Simulation summary

Ni1 Si8 Ti5 Zr2 (space group Pm), V_Zr⁰ defect (5-fold site), 32-atom simulation cell, with respect to the elemental phases | GGA-PBEsol | E_form 3.60 eV
La2YPt2 (space group P4/mbm), neutral Pt vacancy, 30-atom cell, from the pure elements | r²SCAN | E_form 2.79 eV
C1 Hf4 N4 Ti1 (space group I4/m), Cᵢ⁰ defect, 30-atom simulation cell, with respect to the elemental phases | r2SCAN+SOC (remark: doubtful: it includes the strain energy of another functional's geometry) | E_form 3.90 eV
La1 Mg1 Sn1 (space group I4/mmm), V_La⁰ defect, 30-atom simulation cell, with respect to the elemental phases | r²SCAN | E_form 3.51 eV
Al1 Pt1 Zr1 (space group P-62c), Zr_Pt⁰ defect (next to 6 Al and 3 Zr), 36-atom simulation cell, with respect to the elemental phases | TM (remark: doubtful: it includes the strain energy of another functional's geometry) | E_form 3.60 eV
Al1 In7 P8 (space group Fmm2), Pᵢ⁰ defect, 32-atom simulation cell, with respect to the elemental phases | MACE-MPA-0+D3(BJ) (machine-learned potential) | E_form 2.53 eV
Pb4 S3 Se1 (space group Fmm2), Se_Pb⁰ defect (next to 4 S and 2 Se), 32-atom simulation cell, with respect to the elemental phases | DFT-LDA (remark: doubtful: it includes the strain energy of another functional's geometry) | E_form 2.44 eV
Mo1 S1 Se7 W3 (space group Cm), Mo_W⁰ defect (next to 6 Se), 24-atom simulation cell, with respect to the elemental phases | rev-vdW-DF2 | E_form -0.39 eV
Cd2 Mg2 S3 Se1 (space group Cm), Mgᵢ⁰ defect, 32-atom simulation cell, with respect to the elemental phases | HSE (remark: doubtful: it includes the strain energy of another functional's geometry) | E_form 1.45 eV
C1 Hf6 N6 Zr1 (space group R3m), V_N⁰ defect (site 6 of 6), 42-atom simulation cell, with respect to the elemental phases | GGA-PBEsol | E_form 3.34 eV
Pd5Ag (space group P4/mmm), neutral O interstitial, 54-atom cell, Pd-rich | HSE (remark: doubtful: it includes the strain energy of another functional's geometry) | E_form 1.40 eV
Ag4 Ba1 Mg6 (space group P-6m2), Ag_Mg⁰ defect (12-fold site), 33-atom simulation cell, with respect to the elemental phases | GGA-PBEsol | E_form 0.16 eV